Simulation summary

Calculations on Ge₂Ta (P6₂22, no. 180) with PBEsol+SOC (remark: doubtful: it includes the strain energy of another functional's geometry) yield a ΔE_f of -0.31 eV/atom.

Calculations on AgGe₂S₄Y (P2/m, no. 10) with PET-OMat-S (machine-learned potential) yield a ΔE_f of -0.72 eV/atom.